DFT results

- orthorhombic beryllium silicon nitride, -1.6% biaxial strain in the (001) plane: G0W0+BSE (remark: doubtful: the result may have an error that comes from the set-up or the analysis) refractive index at 589 nm including excitonic effects 2.126
- Sc₂NiAs (Amm2, No. 38), -2% biaxial strain in the (001) plane: PET-OMat-S (machine-learned potential) volume per atom 17.4 Å^3/atom
- RbKSb₂F₈ (C2, No. 5): DFT-r2SCAN calculated E_gap 4.85 eV
- InBiO₂ (P6₃/mmc, No. 194), -1.2% biaxial strain in the (11-20) plane: PET-OMat-S (machine-learned potential) volume per atom 17.2 Å^3/atom
- Al₄PAs₂Sb (I4̄2m, No. 121): DFT-r2SCAN ΔE_f -0.55 eV per atom
- K₂Pb₂S₃ (C2/m, No. 12): DFT-HSE06 calculated E_gap 1.89 eV
- B₂Al₅As₄Sb₃ (R3m, No. 160): DFT-PBEsol bulk modulus K 69 GPa
- ScZn₂In (P4/mmm, No. 123): DFT-PBEsol ΔE_f -0.31 eV per atom
- Al₅InSbAs₅ (Cm, No. 8): DFT-r2SCAN (remark: doubtful) average electron effective mass 0.20 mₑ
- W₃Ta (Pm3̄n, No. 223): DFT-PBEsol Poisson's ratio (Hill) 0.336, polycrystalline longitudinal sound velocity 4.803 km/s, v_t (polycrystal) 2.385 km/s, Debye temperature Θ_D from the average sound velocity 313.2 K
- HfZrTiS₆ (P3m1, No. 156), -1.5% uniaxial strain along [11-20]: rVV10 frequency of the lowest Γ-point optical mode (negative values denote imaginary frequencies) -84.44 cm-1
- SrLa₂Au (P4mm, No. 99): PBEsol+D3(BJ) ΔE_f -0.30 eV per atom